| compound | symmetry | case | functional | remark | formation energy [eV] |
|---|---|---|---|---|---|
| Na3H6VO7 | R3 | neutral Na vacancy, 34-atom cell, from the pure elements | PBEsol | doubtful: it includes the strain energy of another functional's geometry | 4.6 |
| Al₉NbTa₂ | C2/m, #12 | neutral Ta vacancy (VTa), 24-atom simulation cell, with respect to the elemental phases | PET-OMAD-S (machine-learned potential) | - | 1.9 |
| 2H-WSe2 | P63/mmc | neutral Se vacancy, 24-atom cell, Se-rich | PBE+D3(BJ) | - | 3.2 |
| PdCrO2 | C2/m | neutral B interstitial, 32-atom cell, from the pure elements | PBE | doubtful: it includes the strain energy of another functional's geometry | 2.3 |
| ordered Al₀.₂Sc₀.₈N | R3̄m, #166 | neutral interstitial O atom (Oᵢ), 40-atom simulation cell, with respect to the elemental phases | rev-vdW-DF2 | doubtful: it includes the strain energy of another functional's geometry | 0.6 |
| ordered PbS₀.₅Se₀.₂₅Te₀.₂₅ | P2/m, #10 | neutral Pb vacancy (VPb) (next to 3 S, 1 Se and 2 Te), 32-atom simulation cell, with respect to the elemental phases | PET-OMAD-S (machine-learned potential) | - | 1.6 |
| RuGe | Pm3̄m, #221 | neutral Ru vacancy (VRu), Ru-rich limit, 32-atom supercell | PBEsol | - | 1.4 |
| SnZrGe2Si2N8 | Pm | neutral Si-on-Ge antisite (site 2 of 2), 28-atom cell, from the pure elements | r2SCAN | - | -2.3 |
| layered hexagonal aluminium nitride | P6₃/mmc, #194 | neutral interstitial H atom (Hᵢ), N-rich limit, 48-atom supercell | r2SCAN | doubtful: it includes the strain energy of another functional's geometry | 3.2 |
| ordered Sn₀.₂Ge₀.₈Se₀.₂Te₀.₈ | Cm, #8 | neutral Sn on the Ge site (SnGe) (site 1 of 4), 30-atom simulation cell, with respect to the elemental phases | rVV10 | - | -0.3 |
| Si₃C | P4̄m2, #115 | neutral C on the Si site (CSi) (next to 2 C), in-plane strain: +1.2% biaxial, plane: (001), cell size: 32 atoms, μ_C at the C-rich limit | WC | doubtful: it includes the strain energy of another functional's geometry | 2.7 |
| ordered GaSe₀.₈₇₅S₀.₁₂₅ | P3m1, #156 | neutral Se vacancy (VSe) (site 2 of 7), 48-atom simulation cell, with respect to the elemental phases | PET-OMAD-S+D3(BJ) (machine-learned potential) | - | 2.7 |